* ordered In0.25Al0.75As (space group P-43m, No. 215), Mg_Al, chemically ordered alloy: DD-RSH-CAM (remark: may be too deep; this method missed its lab check) transition level above valence band (0/-1) 0.32 eV, transition level below conduction band (0/-1) 1.94 eV
* uncovered (110) face of molybdenum, band of the bend of CH bonded to two C and Ru (mixed with the C-C stretch of CH bonded to two C and Ru; the highest in wavenumber of 6 such; 2 modes per cell) at the reacting site after the step RuCp2 → Ru(C5H5)* + C5H5*, cell area 1.1 nm²: r²SCAN+rVV10 (remark: not checked against measurements; the product may have lower forms) infrared intensity (per cell, field normal to the surface) 0.0 km/mol